Calculated properties

* Ti₃Pd₁₂Zn in P4/mmm: r2SCAN meta-GGA Ti 3d orbital occupancy per atom 2.6, occupied Ti 3d band center relative to the Fermi level -2.54 eV, Pd 4d orbital occupancy per atom 9.3, occupied Pd 4d band center relative to the Fermi level -3.01 eV, Zn 3d orbital occupancy per atom 10, occupied Zn 3d band center relative to the Fermi level -6.87 eV
* C₇H₁₂ClNO₃S in P1̄: r2SCAN+rVV10 N 2p orbital occupancy per atom 3.9, centroid of the occupied N 2p PDOS (E_VBM = 0) -7.39 eV, S 3p orbital occupancy per atom 3.7, centroid of the occupied S 3p PDOS (E_VBM = 0) -3.23 eV, Cl 3p orbital occupancy per atom 5.6, centroid of the occupied Cl 3p PDOS (E_VBM = 0) -0.67 eV